Simulation summary

[HSE06 ΔSCF on r2SCAN+rVV10 geometries] SiO2(101) (α-cristobalite, single SiOH: 4.9 nm⁻²), O atom (in C7H17HfN2O2; bonded to C and Hf; one of 2 alike) of the adsorbed product of the step O-Hf(NEtMe)3* + HCOOH → O-Hf(NEtMe)2(O2CH)* + HNEtMe (earlier: Hf(NEtMe)4 binds at O-H and loses NEtMe as HNEtMe), 0.61 nm⁻² coverage (remark: not checked against measurements; the product may have lower forms; less sure, as electrons probably drifted into a level that the hole pulls down): O 1s XPS chemical shift referenced to the O atom bonded to C in the free HCOOH molecule = -0.35 eV
[PBEsol ΔSCF on r2SCAN+rVV10 geometries] OH-terminated bixbyite Y2O3(111) with a bridging OH density of 3.1 nm⁻², O atom (in C2F3O2; bonded to C, and to 2 Y of the surface) of the adsorbed product of the step OH* + CF3COOH → O2CCF3* + H2O, 0.52 nm⁻² coverage (remark: not checked against measurements; the product may have lower forms): O 1s XPS chemical shift referenced to the O atom bonded to C in the free CF3COOH molecule = -2.89 eV